Simulation summary

We ran PET-OMat-S (machine-learned potential) on PbZnSeTe in P3m1 and found that its cell volume per atom is 33.8 Å^3/atom.
When TiRu₂NiSi₄ in Pm is calculated with r2SCAN (remark: doubtful: it includes the strain energy of another functional's geometry), the ΔEf is -0.51 eV atom⁻¹.
We ran rev-vdW-DF2 on NbSn₂S₃Se₃ in P3m1 and found that its electronic DOS in a window of about ±0.2 eV centered on the Fermi energy is 0.310 states/eV per atom.
When Pb₈S₆SeTe in R3̄m (-1.5% uniaxial strain along [0001]) is calculated with WC (remark: doubtful: the gap is so narrow that the bands may be inverted), the average electron effective mass is 0.13 m_e.